crystal	symmetry	case	functional	remark	result
BaGe₂Rh₃	Imma	-	DFT-PBEsol	-	D(E) averaged from about 0.4 eV below to about 0.4 eV above E_F 0.404 states/eV per atom
O₆Pt₂RhZn	Cmmm	-	PBEsol+DMFT	-	largest local d moment surviving at long times in the paramagnet 0.219 μB; maximum equal-time d-shell moment 1.229 μB
C₅Hf₂Nb₂V	R3m	W(V) center, 1-in-4 replacement	DFT (LDA)	doubtful: it includes the strain energy of another functional's geometry	substitution energy 0.57 eV
Ge₂Mo₂Si₈W₃(110) surface	C2/m	7.8 Å thin film	OFR2	-	D(E) averaged from about 0.2 eV below to about 0.2 eV above E_F 0.450 states/eV per atom
iron monosilicide	-	(110)-oriented film, ≈14 Å thick, Fe → Ru substitution at the outermost Fe sites	rev-vdW-DF2	-	D(E) averaged from about 0.2 eV below to about 0.2 eV above E_F 0.282 states/eV per atom
Mn₂SiTa	Fm-3m	Zn(Si) center, 1-in-8 replacement	hybrid DFT (HSE06)	doubtful: it includes the strain energy of another functional's geometry	substitution energy 1.11 eV
In3Ga5P7As	Cm	Ge substituting for Ga (site 2 of 5), 1 in 10	hybrid DFT (HSE06)	-	calculated highest occupied to lowest unoccupied eigenvalue gap 0.000 eV
ordered Ge₀.₅Si₂.₅C(11-20) surface	P3m1	8.4 Å thin film	DFT (r2SCAN)	-	E_vac − E_CBM 4.60 eV
Al₃Pd	P2₁/m	Si(Al) center (3-fold site), 1-in-36 replacement	PET-MAD-S 1.6 (machine-learned potential)	doubtful	substitution energy 1.11 eV
Fe₂Mg(10-10) surface	P6₃/mmc	4.1 Å thin film	HSE12	doubtful: it includes the strain energy of another functional's geometry	surface formation energy 1.19 J m⁻²
PbBi2Te2Se2	P2/m	-	DFT (LDA)	doubtful: it includes the strain energy of another functional's geometry	heat of formation -0.33 eV/atom
Ag₂Al₂Sr	Cmme	-	DFT (r2SCAN)	-	D(E) averaged from about 0.4 eV below to about 0.4 eV above E_F 0.470 states/eV per atom
Hf6In2N	Fm-3m	-	HSE12s	-	D(E) averaged from about 0.4 eV below to about 0.4 eV above E_F 0.654 states/eV per atom
HfZr2Ru3	P-3m1	(10-10) surface, 11.8 Å film	hybrid DFT (HSE06)	-	WF 3.33 eV
BGaP₂(11-20) surface	P3m1	7.0 Å thin film	hybrid DFT (HSE06)	-	calculated band gap 1.86 eV
Rh₃Sc₂Ti(110) surface	P4/mmm	8.8 Å thin film	DFT (r2SCAN)	doubtful: the k-mesh, or the interpolation on it, may be too coarse	D(E) averaged from about 0.2 eV below to about 0.2 eV above E_F 0.570 states/eV per atom
Hf₃Ni₇	P-1	-	DFT-PBEsol	-	D(E) averaged from about 0.4 eV below to about 0.4 eV above E_F 0.670 states/eV per atom
AgInPtSc(110) surface	F-43m	9.3 Å thin film	DFT-PBEsol	-	surface formation energy 1.23 J m⁻²
Ag₂Al₄Ga	R-3m	Pb(Ag) center, 1-in-8 replacement	hybrid DFT (HSE06)	-	substitution energy 1.36 eV
Co₂Ir₃NiY₆Zn₃	Imm2	-	PET-OMat-S (machine-learned potential)	-	heat of formation -0.59 eV/atom
BeGeN₂	-	(110)-oriented film, ca. 7 Å thick, in the ordered crystal's own setting, outermost Be sites occupied by Mg	rVV10	-	IP 4.61 eV
wolframite-type indium orthovanadate	-	Mn(V) center, 1-in-4 replacement	TASK	-	total spin moment per cell 2 μB; largest local spin magnetic moment μ_spin 2.607 μB
AlAsInP	P-4m2	As(P)⁰ center, supercell size: 32 atoms, reference: pure elements	DFT (LDA)	doubtful: it includes the strain energy of another functional's geometry	formation energy E_f 0.09 eV
Ti2RhN	R-3m	(11-20) surface, 8.7 Å film	hybrid DFT (HSE06)	doubtful: it includes the strain energy of another functional's geometry	surface formation energy 2.33 J m⁻²
As₂AuIn	C2/m	v(Au)⁰ center, periodic cell with 36 atoms	HISS	-	D(E) averaged from about 0.4 eV below to about 0.4 eV above E_F 0.220 states/eV per atom
FeLa	P6₃/mmc	v(Fe)⁰ center (site 1 of 2), supercell size: 32 atoms, chemical potential limit: Fe-rich	SevenNet-l3i5 (machine-learned potential)	doubtful: it relaxed to a cell whose proportions differ from the given one's by over 8%	formation energy E_f 1.05 eV
Ga₂HfPd₃	P-3m1	v(Pd)⁰ center (next to 7 Ga, 1 Hf and 6 Pd), supercell size: 36 atoms, reference: pure elements	DFT (r2SCAN)	-	formation energy E_f 1.29 eV
MoSe₆TaW	Cm	Mo(Se)⁰ center (site 3 of 6), supercell size: 27 atoms, reference: pure elements	PET-MAD-S 1.6 (machine-learned potential)	doubtful: it includes the strain energy of another functional's geometry	formation energy E_f 4.68 eV
GaIrMn₂	P4/mmm	-	DFT (r2SCAN)	not the ground state; doubtful: it relaxed to a cell whose proportions differ from the given one's by over 8%	D(E) averaged from about 0.4 eV below to about 0.4 eV above E_F 0.484 states/eV per atom; spin polarization around the Fermi energy -30.74 %; largest local spin magnetic moment μ_spin 3.890 μB
Mn₄Nb₅Ru(110) surface	P4/mmm	6.5 Å thin film	MACE-MPA-0 (machine-learned potential)	-	surface formation energy 1.99 J m⁻²
MoNTa	P4/nmm	-	AM05	-	D(E) averaged from about 0.4 eV below to about 0.4 eV above E_F 0.280 states/eV per atom
Ge₄NiRu₃Sr₂	C222	-	hybrid DFT (HSE06)	-	heat of formation -0.58 eV/atom